Simulation summary

| Compound | Symmetry | Case | Theory | Result | lab value |
|---|---|---|---|---|---|
| hafnium disulphide | P6_3mc | - | r²SCAN+rVV10 | density 5.93 g/cm³; cohesive energy 6.08 eV/atom | HfS2 (hexagonal, P-3m1): density 6.03 g/cm³ (theoretical density) |
| MoN4Sc2 | P3m1 | - | r2SCAN meta-GGA | density 5.44 g/cm³; energy above competing phases 109 meV/atom; cohesive energy 6.03 eV/atom; states at Fermi level 0.06 per eV per atom | - |
| ZrSeF2 | P-1 | - | r²SCAN+rVV10 | density 5.11 g/cm³; energy above competing phases 40 meV/atom; cohesive energy 5.72 eV/atom | - |
| MgSi5 | P31m | - | r2SCAN meta-GGA | density 2.29 g/cm³; energy above competing phases 56 meV/atom; cohesive energy 4.17 eV/atom | - |
| B2Fe2MnPt | I4_1md | - | r2SCAN meta-GGA | density 10.19 g/cm³; energy above competing phases 126 meV/atom; cohesive energy 5.41 eV/atom; states at Fermi level 0.43 per eV per atom | - |
| Ga2Ge3In | P-3m1 | - | r2SCAN meta-GGA | density 5.78 g/cm³; energy above competing phases 25 meV/atom; cohesive energy 3.26 eV/atom; states at Fermi level 0.21 per eV per atom | - |
| cubic praseodymium trihydride | - | - | r2SCAN meta-GGA | density 5.79 g/cm³; energy above competing phases 48 meV/atom; states at Fermi level 0.04 per eV per atom | density 5.81 g/cm³ (fcc) |
| AlInO | P3 | - | r2SCAN meta-GGA | density 5.41 g/cm³; energy above competing phases 91 meV/atom; cohesive energy 4.69 eV/atom; states at Fermi level 0.20 per eV per atom | - |
| AuHf2V | Pmma | - | r2SCAN meta-GGA | density 13.12 g/cm³; energy above competing phases 143 meV/atom; cohesive energy 5.41 eV/atom; states at Fermi level 0.58 per eV per atom | - |
| Ba3Pb2Sr2Te4 | R-3m | - | optB86b-vdW | density 5.83 g/cm³; energy above competing phases 37 meV/atom; states at Fermi level 0.04 per eV per atom | - |
| TeF2 | Pnn2 | - | r²SCAN+rVV10 | density 5.31 g/cm³; energy above competing phases 396 meV/atom; cohesive energy 2.92 eV/atom | - |
| zinc aluminum selenide | P-42c | - | r2SCAN meta-GGA | density 3.64 g/cm³; energy above competing phases 90 meV/atom; cohesive energy 3.58 eV/atom | ZnAl2Se4 (I-4): density 4.37 g/cm³ (direct experimental density, not x-ray) |
| F2Ru3Se5 | Pmma | - | r²SCAN+rVV10 | density 6.53 g/cm³; energy above competing phases 257 meV/atom; cohesive energy 4.18 eV/atom; states at Fermi level 0.20 per eV per atom | - |
| InLi3P2 | I-42d | - | r2SCAN meta-GGA | density 3.03 g/cm³; energy above competing phases -54 meV/atom; cohesive energy 3.03 eV/atom | - |
| Be2S3Zn | P6_1 | - | r²SCAN+rVV10 | density 3.13 g/cm³; energy above competing phases 23 meV/atom; cohesive energy 4.24 eV/atom | - |
| Sc2SbTe3 | Cm | - | r²SCAN+rVV10 | density 5.53 g/cm³; energy above competing phases 24 meV/atom; cohesive energy 4.30 eV/atom; states at Fermi level 0.16 per eV per atom | - |
| Al2BaI8 | P-4n2 | - | r2SCAN meta-GGA | density 3.40 g/cm³; energy above competing phases 11 meV/atom; cohesive energy 2.91 eV/atom | - |
| Br3GeRb5Zn | P-62m | - | r2SCAN meta-GGA | density 2.73 g/cm³; energy above competing phases 191 meV/atom; cohesive energy 2.38 eV/atom | - |
| Ge2Nd2Pt | I4_1/amd | - | r2SCAN meta-GGA | density 8.82 g/cm³; states at Fermi level 0.551 per eV per atom | - |
| CuIn2WO4 | P-1 | - | r2SCAN meta-GGA | density 8.19 g/cm³; energy above competing phases 69 meV/atom; cohesive energy 5.01 eV/atom; states at Fermi level 0.08 per eV per atom | - |
| GeSr6 | Cmmm | - | r2SCAN meta-GGA | density 2.75 g/cm³; cohesive energy 2.29 eV/atom; states at Fermi level 0.40 per eV per atom | - |
| Ca2Ga2N5Ta | Cmc2_1 | NSP calculation | r2SCAN meta-GGA | density 5.55 g/cm³; cohesive energy 5.24 eV/atom | - |
| LiNO2Sc2 | P-3m1 | - | r²SCAN+rVV10 | density 3.77 g/cm³; energy above competing phases 35 meV/atom; cohesive energy 6.34 eV/atom | - |
| BaPdAl2O5 | Pc | - | r2SCAN meta-GGA | density 4.81 g/cm³; energy above competing phases 68 meV/atom; cohesive energy 5.71 eV/atom | - |
| AsAuCa | P6_3/mmc | - | r2SCAN meta-GGA | density 7.72 g/cm³; energy above competing phases -122 meV/atom; cohesive energy 3.78 eV/atom; states at Fermi level 0.03 per eV per atom | - |
| CoMoSe4 | P-3m1 | - | r²SCAN+rVV10 | density 6.54 g/cm³; cohesive energy 4.13 eV/atom; states at Fermi level 0.319 per eV per atom | - |
| Fe2MnRu | P4/mmm | - | r2SCAN meta-GGA | density 8.74 g/cm³; energy above competing phases 66 meV/atom; cohesive energy 4.71 eV/atom; states at Fermi level 0.64 per eV per atom | - |
| chalcopyrite-ordered As2GaIn | - | - | r²SCAN+rVV10 | density 5.52 g/cm³; energy above competing phases 8 meV/atom; cohesive energy 3.34 eV/atom | - |
| Ag5Bi3Sr | P3 | - | r2SCAN meta-GGA | density 9.03 g/cm³; energy above competing phases 45 meV/atom; cohesive energy 2.75 eV/atom; states at Fermi level 0.26 per eV per atom | - |
| vanadium(III) oxybromide | Pmmn | - | r²SCAN+rVV10 | density 4.54 g/cm³; energy above competing phases 17 meV/atom; cohesive energy 5.09 eV/atom | density 4.53 g/cm³ (X-ray density) |
| FeN6P3 | I-42d | - | r²SCAN+rVV10 | density 3.56 g/cm³; cohesive energy 4.86 eV/atom | - |
| Y2GaP3 | P2/m | no spin | r²SCAN+rVV10 | density 4.27 g/cm³; cohesive energy 4.97 eV/atom; states at Fermi level 0.049 per eV per atom | - |